[DFT (LDA)] tetragonal ZnCd2Mg3Se6 (space group P-4m2): electron band mass = 0.13 m₀
[DFT-PBEsol] wolframite InTaO4 (space group P2/c): electron band mass = 1.02 m₀
[r2SCAN+D3(BJ)] monoclinic AlIn3P3As (space group Cm), ε_biax = +1.2% in the (010) plane: electron band mass = 0.09 m₀
[DFT-PBEsol] rhombohedral SnZn2GeO6 (space group R3): electron band mass = 0.20 m₀
[DFT-HSE06] monoclinic SnCdPb4S6 (space group P2/m) (remark: doubtful): electron band mass = 0.15 m₀
[HISS] orthorhombic SnGaZnAs3 (space group Imm2): electron band mass = 0.06 m₀
[DFT-r2SCAN] tetragonal ZnPb2MgSe4 (space group I-4): electron band mass = 0.47 m₀
[TASK] monoclinic arsenic pentachloride (space group C2/m), under an applied pressure of 0.5 GPa: electron band mass = 0.71 m₀
[DFT-HSE06] H2Ca2O3 (space group P-3m1), +1.6% uniaxial strain along [11-20], other dimensions held: electron band mass = 0.50 m₀
[GFN1-xTB (tight binding)] tetragonal PbGeSi4N8 (space group I-4), +4.5% [100]/[001] shear strain: electron band mass = 0.78 m₀
[optB86b-vdW] C2H8ClN5O (space group P-1), -4.5% uniaxial strain along [001], other dimensions held (remark: doubtful): electron band mass = 4.85 m₀
[DFT-PBEsol] monoclinic V2HgZnO7 (space group C2), 33% unlike-species pairs, C2 ordering (remark: doubtful: two programs disagree under PBEsol): electron band mass = 1.28 m₀
[optB88-vdW] monoclinic C28H10F8S4 (space group P21/c) (remark: doubtful: the result may owe much to the strain of another method's geometry): electron band mass = 4.48 m₀
[rev-vdW-DF2] monoclinic C4H9N (space group P21/c), +6.75% [100]/[010] shear strain (remark: doubtful: the cell may not be fully relaxed): electron band mass = 2.29 m₀
[DFT-PBEsol] monoclinic In4SrBaO8 (space group Pm), under an applied pressure of 8 GPa: electron band mass = 0.32 m₀
[DFT-HSE06] rhombohedral ZnPb4S2Se3 (space group R-3m): electron band mass = 0.23 m₀
[DFT-r2SCAN] orthorhombic Sr5SSe4 (space group Immm) (remark: doubtful): electron band mass = 0.40 m₀
[DFT-r2SCAN] rhombohedral MoCs3O3H3 (space group R3), constrained to the Cs3MoO3F3 lattice: electron band mass = 1.16 m₀
[DFT-PBEsol] tetragonal MoAgLiO4 (space group I-4): electron band mass = 0.91 m₀
[DFT-PBEsol] monoclinic Zn2CdMg3Te6 (space group Cm): electron band mass = 0.13 m₀
[r2SCAN-L] orthorhombic Ti4SrBa5O14 (space group Amm2), under an applied pressure of 3 GPa: electron band mass = 0.68 m₀
[DFT-r2SCAN] orthorhombic TiLa3O4Cl5 (space group Pnma), ε_biax = -1% in the (100) plane: electron band mass = 2.33 m₀
[HSE12] NbSe2Cl2, nanosheet, uniaxially strained in-plane by +2%, normal to a shortest lattice vector: electron band mass = 1.50 m₀
[rSCAN] cesium sodium scandium chloride double perovskite (space group Fm-3m), ε_biax = +1% in the (001) plane (remark: doubtful: the result may have an error that comes from the set-up or the analysis): electron band mass = 3.13 m₀